When near-interface V_O, amorphous Al2O3 on 1L MoS2 (1.5 Å into the amorphous Al2O3 from interface 1, at a site bonded to 3 Al) is calculated with TASK (remark: one site in one model; one charge is only metastable; a charge may be bound only by the small cell; the same calculation in HSE06 missed its lab check), the CTL (+1/0) referenced to the VBM of single-layer MoS2 is 2.06 eV.